Calculated properties

Formula, Symmetry, Theory, Optical absorption per unit volume of a small spherical particle in water between 400 and 700 nm [μm²/μm³], Optical absorption per unit volume of a small spherical particle in water between 700 and 1350 nm [μm²/μm³]
orthorhombic Li3Rh2Zn, "Fddd, No. 70", DFT (r2SCAN), 15, 4.8
rhombohedral C2TaTi3, "R-3m, No. 166", DFT (r2SCAN), 16, 5.7
orthorhombic Fe6GaTi, "Cmmm, No. 65", DFT (r2SCAN), 13, 5.3
orthorhombic As4BaCu2Sr, "Amm2, No. 38", DFT (r2SCAN), 20, 6.8
orthorhombic CuMg14Ni, "Amm2, No. 38", DFT (r2SCAN), 6.5, 1.8
hexagonal Cu3Mg2Y, "P6_3/mmc, No. 194", DFT (r2SCAN), 24, 3.9
tetragonal P2Pd7Sb, "I4/mmm, No. 139", DFT (r2SCAN), 20, 6.1
trigonal AlLa2Pd4Sn, "P-3m1, No. 164", DFT (r2SCAN), 23, 7.3
tetragonal HoPd2Si2, "I4/mmm, No. 139", DFT (r2SCAN), 27, 5.8
tetragonal HfSc2Si2, "P4/mbm, No. 127", DFT (r2SCAN), 16, 8.0
cubic InLa4Pd12, "Im-3m, No. 229", DFT (r2SCAN), 12, 6.2
Li4Ir2GaSi, P-4m2, DFT (r2SCAN), 21, 3.8